First-principles data

According to DFT-PBE, IrPd<sub>2</sub>NiSi<sub>2</sub> [P3m1, trigonal] has a density of states within about 0.2 eV of the Fermi level of 0.383 states/eV per atom.